DFT results

Ga-site Si (site 2 of 3) in Ga3 Hf1 Rh4 [P4/mmm, no. 123] (substituted fraction x = 1/12) was studied in r²SCAN, where its substitution energy E_sub equals 0.41 eV.

Within HSE, Ag1 Co3 [P-6m2, no. 187] is found to have a total magnetic moment per atom of 1.43 μB per atom.

Al4 Cu3 [R3m, no. 160] was studied in PET-OMat-S (machine-learned potential), where its incompressibility equals 106 GPa.

Within HSE, a neutral In vacancy defect (site 3 of 3) in Ga1 In5 Sb6 [P2, no. 3] (24-atom simulation cell) is found to have a computed energy gap between occupied and unoccupied states of 0.000 eV.

A neutral Ga vacancy defect in B1 Ga2 Ru2 Y1 [P4/mmm, no. 123] (24-atom simulation cell) was studied in r²SCAN, where its density of states within about 0.4 eV of the Fermi energy equals 0.410 states/eV per atom.

Sr-site W (12-fold site) in n = 2 Ruddlesden–Popper Sr3Ti2O7 (substituted fraction x = 1/12) was studied in r²SCAN, where its lattice parameter a equals 3.884 Å, its c equals 20.47 Å, its doped-site bond distance d_avg, averaged over the 12 nearest neighbours equals 2.691 Å and its relative variation of the volume per atom equals -0.303 %.

the (010) Mn1 Ni1 O6 Sc2 surface [P21/c, no. 14] (d_slab = 5.3 Å) was studied in HSE (remark: not the ground state), where its computed band-gap energy equals 2.92 eV.

Within PET-OMat-S+D3(BJ) (machine-learned potential), Cu3 Na3 P2 S6 Se2 [P1, no. 1] is found to have a formation energy per atom of -0.58 eV/atom.